Computed values

According to rev-vdW-DF2//r2SCAN+rVV10, the reaction O-[C3H9Si]* + WCl5 → O-WCl4* + [C3H9Si]Cl at a full inhibitor layer of (dimethylamino)trimethylsilane (bound by SiMe3(NMe2) + H* → SiC3H9* + C2H7N; 2.8 per nm²), less one molecule per cell, on amorphous SiO$_{2}$ surface with an OH density of 4.1 nm⁻² (1.45 nm² cell) (remark: not checked against measurements; an unconfirmed saddle; one patch of a glass that a learned potential made; the slab has a lower form) has a transition-state level, with the zero of energy at the separated reactants of 1.08 eV and a surface reaction barrier starting from the adsorbed state of 1.73 eV.

At the optB88-vdW//r2SCAN+rVV10 level, the reaction [C6H5N]H* + Ta(NMe2)5 → [C6H5N]Ta(NMe2)4* + HNMe2 (Ta(NMe2)5 = pentakis(dimethylamido)tantalum) at a full inhibitor layer of aniline (bound by aniline → C6H6N* + ½ H2; 1.9 per nm²) on bare (0001) face of ruthenium (1.57 nm² cell) (remark: not checked against measurements) shows a transition-state level, with the zero of energy at the separated reactants of -0.06 eV, a surface reaction barrier starting from the adsorbed state of 1.17 eV, an adsorbed-product state energy with respect to the isolated reactants of -0.70 eV and an overall reaction energy, separated reactants to separated products of -0.39 eV.

At the optB88-vdW//r2SCAN+rVV10 level, the reaction AlMe2(OiPr) → AlMe(OiPr)* + Me* (AlMe2(OiPr) = isopropoxodimethylaluminium) at a full inhibitor layer of butanethiol (bound by BuSH → C4H9S* + ½ H2; 6.1 per nm²), less one molecule per cell, on bare (111) face of copper (1.48 nm² cell) (remark: not checked against measurements) shows a transition-state level, with the zero of energy at the separated reactants of 0.59 eV, a surface reaction barrier starting from the adsorbed state of 1.54 eV, a transition-state destabilization by the inhibitor (positive if raised), inhibited minus uninhibited surface at their respective best sites of 1.38 eV and an adsorbed-product state energy with respect to the isolated reactants of -0.42 eV.

According to optB88-vdW//r2SCAN+rVV10, the reaction Hf(NEtMe)4 → C12H31HfN4* + H* (by C-H scission; Hf(NEtMe)4 = tetrakis(ethylmethylamido)hafnium) at a full inhibitor layer of (dimethylamino)trimethylsilane (bound by SiMe3(NMe2) → SiC5H14N* + ½ H2; 2.0 per nm²), less one molecule per cell, on bare (110) face of tungsten (1.48 nm² cell) (remark: not checked against measurements) has a transition-state level, with the zero of energy at the separated reactants of -1.36 eV, a surface reaction barrier starting from the adsorbed state of 0.53 eV, a transition-state destabilization by the inhibitor (positive if raised), inhibited minus uninhibited surface at their respective best sites of 1.37 eV and an adsorbed-product state energy with respect to the isolated reactants of -2.85 eV.